Computed values

crystal  symmetry  case  functional  remark  result
titanium disilicide  Fddd  randomly placed S atoms on Si sites, 6.2 per 100 lattice sites, or 9% of the Si sites  DFT (PBEsol)  -  mass per unit volume 4.22 g/cm3; relative volume difference from the pristine crystal with the same number of sites (uncertain by 0.5 percentage points or more) -0.3 %
NiSi2  Fm-3m  randomly placed Cl atoms on Si sites, 5.8 per 100 lattice sites, or 9% of the Si sites  DFT (PBEsol)  many defects may have changed form on relaxing  mass per unit volume 4.73 g/cm3; relative volume difference from the pristine crystal with the same number of sites (uncertain by 0.5 percentage points or more) 4.0 %
Cr3Si  Pm-3n  randomly placed Cr vacancies, 6.2 per 100 lattice sites, or 8% of the Cr sites, begun with parallel moments  DFT (PBEsol)  from only one cell  mass per unit volume 6.53 g/cm3; relative volume difference from the pristine crystal with the same number of sites (uncertain by 0.5 percentage points or more) -1.8 %
solid Tb(C5H4SiMe3)3 (C5H4SiMe3 has SMILES C[Si](C)(C)c1cc[cH-]c1)  -  molecular crystal, space group Pbca, 8 formula units per primitive cell  rev-vdW-DF2  -  volumetric mass density 1.473 g/cm3; shortest of the three unit-cell edge lengths 8.158 Å; middle lattice constant 21.976 Å; length of the longest crystallographic axis 28.708 Å
O-deficient monoclinic Hf0.5Zr0.5O2 (P21/c) with 3.12% of O sites vacant and uncompensated  -  clamped to the polar phase's (001) plane at -2% biaxial strain, in its own lowest orientation, one quasi-random Hf16Zr16O62 cell  r²SCAN+rVV10  -  mass per unit volume 8.221 g/cm3; effective polar phonon frequency ω_eff 369 cm-1
Ta  Im-3m  randomly placed Ni atoms on Ta sites, 12.0 per 100 lattice sites  DFT (PBEsol)  -  mass per unit volume 16.5 g/cm3; relative volume difference from the pristine crystal with the same number of sites (uncertain by 0.5 percentage points or more) -4.7 %
nickel monosilicide  Pnma  randomly placed W atoms on Ni sites, 6.2 per 100 lattice sites, or 12% of the Ni sites  DFT (PBEsol)  a cell changed shape, which a film might not allow  mass per unit volume 6.92 g/cm3; relative volume difference from the pristine crystal with the same number of sites (uncertain by 0.5 percentage points or more) 3.8 %
monoclinic (P21/c) HfO2 where Y and Ge occupy 12.5% and 6.25% of the cation sites and compensating vacancies occupy 3.12% of the O sites  -  stress-free, one quasi-random Hf26Y4Ge2O62 cell  r²SCAN+rVV10  -  mass per unit volume 9.187 g/cm3; effective polar phonon frequency ω_eff 338 cm-1